Simulation summary

Task: estimate the HSE06 (relaxed in HSE06) result for the F_O defect in a-In-Ga-Zn-O with a cation ratio of In:Ga:Zn = 2:2:1 (at the oxygen site bound to zinc at 1.98 and 1.99 Å and to indium at 2.13 and 2.33 Å prior to defect formation) (remark: a learned potential made the glass; not checked against measurements; one site in one model).
Answer: transition level below conduction band (+1/-1) -0.28 eV

Q: What does HSE06 give for O interstitial in amorphous In2O3 (at a site where it rests at charge 0 as a peroxide ion, with O bonded to In at 2.24 Å, In at 2.37 Å, In at 2.47 Å, and O bonded to In at 2.28 Å, In at 2.29 Å, In at 2.31 Å) (remark: a learned potential made the glass; not checked against measurements, and a related check on crystals missed; a single hole may be bound too weakly; one site in one model)?
A: The transition level below conduction band (0/-1) is 0.09 eV, the transition level below conduction band (-1/-2) is 0.72 eV, the transition level above valence band (0/-1) is 2.04 eV and the transition level above valence band (-1/-2) is 1.41 eV.